Simulation summary

compound	space group	system	method	result	observed
Li₃Pd₃InGaGe₄	#55	-	DFT-r2SCAN	theoretical density 6.94 g/cm^3; energy above the convex hull of competing phases 53 meV/atom; cohesive energy per atom 3.56 eV/atom; density of states at the Fermi energy 0.27 per eV per atom	-
B2 LuMg	Pm-3m	-	anisotropic Eliashberg theory in PBEsol	superconducting transition temperature from anisotropic Eliashberg theory 0.2 K	-
Li₃Ni₂Cu₃	#189	-	PET-OMat, quasi-harmonic to first order (on a structure that the potential relaxed and DFT didn't)	direction-averaged linear CTE at 300 K (MLIP) 18.3 ppm/°C; average Grüneisen parameter at 300 K from a machine-learning potential 1.38; MLIP-predicted coefficient of thermal expansion α_a at 300 K 17.9 ppm/°C; linear thermal expansion coefficient along the b axis at 300 K from a machine-learned potential 17.9 ppm/°C; MLIP-predicted c-axis CTE at 300 K 19.1 ppm/°C	-
Na₂CuVS₄	#111	-	r2SCAN+rVV10	magnetic moment per atom 0.0 μ_B/atom	-
KCd(NO2)3	R3	-	GW (G₀W₀@r2SCAN)	calculated VBM–CBM gap 5.6 eV	-
KOCN (potassium cyanate)	#160	-	DFT-r2SCAN	volume 20 Å^3/atom	-
NbSeCl	#164	temperature: 300	Boltzmann equation in r2SCAN+rVV10	direction-averaged lattice contribution to the thermal conductivity at 300 K from Boltzmann transport theory at the r2SCAN level 28.18 W m⁻¹ K⁻¹; minimum over directions of the lattice thermal conductivity κ_l at 300 K from r2SCAN Boltzmann transport 1.59 W m⁻¹ K⁻¹; κ_L anisotropy (max/min) at 300 K from the r²SCAN phonon BTE 26.11; average frequency-normalised phonon linewidth at 300 K (Boltzmann transport, r2SCAN) 0.3 %; fraction of the phonon thermal conductivity carried by interband tunneling at 300 K (r2SCAN BTE) 0.0 %	-
RbTiO₂(OH)	#6	-	r2SCAN, static, by perturbation theory	static powder SHG coefficient 6.00 pm/V; static SHG coefficient d for parallel polarizations in the optimal direction 10.25 pm/V	-
MgHfZr	#129	-	DFT-r2SCAN	volume 23 Å^3/atom	-
CuP4S3I	P-1	-	r2SCAN+rVV10	calculated E_P at the smallest direct gap 0.10 eV	-
AgHgTeBr	#55	-	DFT-HSE06	calculated E_g^dir 1.91 eV	-
NaLi₂Sb	#225	-	DFT-HSE06	calculated VBM–CBM gap 1.2 eV	-
LaPdTl	#189	-	DFT-r2SCAN	theoretical density 10.11 g/cm^3; energy above the convex hull of competing phases -33 meV/atom; cohesive energy per atom 4.12 eV/atom; density of states at the Fermi energy 0.75 per eV per atom	-
KSnAs	#186	-	DD-RSH-CAM with spin-orbit coupling	calculated energy by which the lowest direct gap exceeds the band gap with the DD-RSH-CAM functional 0.03 eV	-
K₄H₂Cl	#166	-	r2SCAN+rVV10	calculated VBM–CBM gap 0.0 eV	-
NaAlO₂ (sodium aluminate)	#129	-	r2SCAN, of the electrons alone	optical refractive index 1.603; Δn 0.052	NaAlO2 (Pna21): refractive index = 1.566 (at 589 nm)